r2SCAN+rVV10 with HSE06 band edges gives antisite Mg on the In sublattice in MgIn2SnAs4 in No. 121 an acceptor ionization energy (-/0) of 0.03 eV and a (-/0) acceptor level below the conduction band of 0.89 eV.
r2SCAN with HSE06 band edges gives a vacant O site in Li2B6O9F2 in No. 9 (4a position with (x, y, z) = (0.25, 0.31, 0.57)) (remark: further charges may be stable) a (0/2+) transition level above the valence band of 3.64 eV and a (0/2+) transition level below the conduction band of 4.47 eV.
HSE gives interstitial H in LaSeF in No. 194 a (-/+) transition level above the valence band of 2.09 eV and a (-/+) transition level below the conduction band of 0.54 eV.
r2SCAN with HSE06 band edges gives interstitial H in GeAt4O12 in No. 2 a (0/+) donor level above the valence band of 2.19 eV and a donor ionization energy (0/+) of 1.11 eV.